Q: What does r2SCAN+rVV10 give for BiBr3 (bismuth(III) bromide) (space group C2/m) (biaxially strained by +0.5% in the (001) plane)?
A: The lowest zone-centre optic mode frequency (negative when imaginary) is 34.39 cm-1.

Q: What does r2SCAN+rVV10 give for LiSb3O4Cl2 (space group Amm2)?
A: The orientationally averaged effective hole mass (harmonic average) is 0.837 m_0.

Task: estimate the DFT (r2SCAN) result for IrCu3Al2 (space group Cmmm) (remark: without LO-TO splitting).
Answer: highest-frequency Γ mode without LO–TO splitting 357 cm-1

Task: estimate the DFT-PBEsol result for TaZnAl2 (space group P4/mmm).
Answer: cell volume per atom 15.1 A^3/atom

Q: What does DFT (LDA) give for MgCd4Te3S2 (space group Cm)?
A: The average electron effective mass is 0.08 m_0.

Task: estimate the r2SCAN+D3(BJ)-ATM result for MgLu2SiO6 (space group I4/m) (remark: doubtful: it includes the strain energy of another functional's geometry).
Answer: formation energy -3.38 eV atom⁻¹

Q: What does DFT (r2SCAN) give for CaB2Se4 (space group Cccm)?
A: The average electron effective mass is 0.49 m_0.

Task: estimate the DFT-PBEsol result for Nb6RuAlC4 (space group P-6m2).
Answer: cell volume per atom 13.0 A^3/atom